Calculated properties

According to r2SCAN, Tc on Si's site in β-Si3N4 in P63/m (net spin 1 μB at charge +2 and 2 μB at charge +1) (remark: one charge would lose its carrier to a band; such energies were too low in their lab check) has a vertical emission energy if radiative (electron capture at charge +2) of 4.49 eV and a vertical photoionization energy (hole release from charge +2) of 0.50 eV. According to optB88-vdW//rev-vdW-DF2, the reaction Rh(EtCp)(chd)* → Rh(chd)* + (EtCp)* on Rh(111) precovered with 10.2 H per nm² (1.57 nm² cell, chd: 1,3-cyclohexadiene) (remark: the same calculation in rev-vdW-DF2 missed its lab check on clean surfaces' barriers; the clean surface's value is doubtful; DFT didn't follow the whole path; the saddle is mainly another motion than the bond's breaking) has an energy of the transition state less that on the clean surface, both relative to the gas of 0.36 eV. At the r²SCAN+rVV10 level, polar orthorhombic (Pca21) Hf0.5Zr0.5O2 with N on 3.12% of the anion sites and compensating vacancies on 1.56% of the O sites (clamped to the polar phase's (111) plane at +2% biaxial strain, in its own lowest orientation, one quasi-random Hf16Zr16O61N2 cell) shows an effective coordination number of N of 3.8 and a mean bond length of N of 2.138 Å. At the harmonic transition-state theory on optB88-vdW//rev-vdW-DF2 level, Ni(CH2CHCH2)2* → Ni(CH2CHCH2)* + CH2CHCH2* on Al-terminated Ni2Al3(10-11) (remark: the same calculation in rev-vdW-DF2 missed its lab check on barriers) shows a log10 of the forward rate constant in s⁻¹ (200 °C) of 10.3, a log10 of the forward rate constant in s⁻¹ (300 °C) of 10.7, a log10 of the forward rate constant in s⁻¹ (400 °C) of 11.0, a log10 of the backward rate constant in s⁻¹ (300 °C, per site at unit coverages) of 3.5 and a log10 of the reaction probability per collision from the gas (300 °C) of 0.0.